Simulation summary

La₂NiPtPd₄B [#107] | WC (remark: doubtful: it includes the strain energy of another functional's geometry) | alloy formation enthalpy from the I4/mmm parent compounds La₂Pt₂Pd₄B and La₂Ni₂Pd₄B 3.752 meV per atom